Interstitial F in rhombohedral LAO (at the lowest point of the migration energy curve) was studied in r²SCAN (remark: rough, as the host's stress is far from linear; a rival form or path lies close; depends on the cell's size; not checked against measurements), where its relaxation volume for q = -1, E_F at the VBM equals 13.9 Å3 and its charge-state -1 relaxation volume, Fermi level pinned to the conduction band edge equals 14.8 Å3. Li replacing Ga in beta-gallium(III) oxide (lowest-energy configuration for each charge state) was studied in r²SCAN (remark: not checked against measurements), where its relaxation volume for q = -1, E_F at the VBM equals 1.1 Å3 and its charge-state -1 relaxation volume, Fermi level pinned to the conduction band edge equals -6.1 Å3. N on C's site next to interstitial C in C (Fd-3m) (in its lowest form at each charge) was studied in r²SCAN, where its relaxation volume for q = +1, E_F at the VBM equals 10.0 Å3, its charge-state +1 relaxation volume, Fermi level pinned to the conduction band edge equals 10.9 Å3, its min. slope of formation energy vs. (001) biaxial tensile strain across orientational variants of the defect, q = +1, E_F = VBM equals -741 meV/%, its upper bound over defect orientations of the formation energy change per unit tensile biaxial strain in the (001) plane, charge +1, Fermi level at VBM equals -161 meV/%, its minimum ∂E_form/∂ε over orientations, uniaxial tension along [110] with lateral relaxation, charge state +1, Fermi level at E_v equals -366 meV/% and its formation energy change per unit tensile strain under [110] uniaxial stress, highest value over orientations, q = +1, E_F at the valence band maximum equals -63 meV/%. Interstitial H complexed with an In-site vacancy in InGaZnO4 (IGZO) (#10) (ordered cation distribution, stable (not metastable) configuration for each charge state) was studied in HSE06 (remark: not checked against measurements), where its relaxation volume for q = -1, E_F at the VBM equals 1.4 Å3 and its charge-state -1 relaxation volume, Fermi level pinned to the conduction band edge equals -2.3 Å3.